Simulation summary

Formula  Case  Functional  Remark  Result
a-InGaZnO₄ model prepared by cooling at 3 K/ps  Zn atom (bonded to 4 O; 3.16 Å from the defect) at an O vacancy holding one H (charge +1; as H on metal; the missing O was bonded to 2 Ga and 1 Zn; nearest metals Ga at 1.8 Å, Ga at 2.0 Å, Zn at 2.7 Å, Zn at 2.9 Å and Zn at 3.2 Å)  r²SCAN  such values missed their lab check; a learned potential made the glass  electric quadrupole interaction constant C_Q(⁶⁷Zn) -18.7 MHz; asymmetry parameter of the nuclear quadrupole interaction 0.74
non-crystalline In–Ga–Zn oxide with [In]:[Ga]:[Zn] = 1:1:4  Zn atom (bonded to 4 O; 3.33 Å from the defect) at interstitial H (charge +1; as a hydroxyl; nearest metals Ga at 2.5 Å, Zn at 2.5 Å, Zn at 2.5 Å, Zn at 2.6 Å and Zn at 2.9 Å)  HSE06 on r²SCAN geometries  such values missed their lab check; a learned potential made the glass  electric quadrupole interaction constant C_Q(⁶⁷Zn) 31.4 MHz
amorphous In-Zn oxide (In:Zn = 1:3)  Zn atom (bonded to 4 O at 1.86 to 2.08 Å), defect-free, quenched sample 4  LAK on r²SCAN geometries  such values missed their lab check; a learned potential made the glass  electric quadrupole interaction constant C_Q(⁶⁷Zn) -28.2 MHz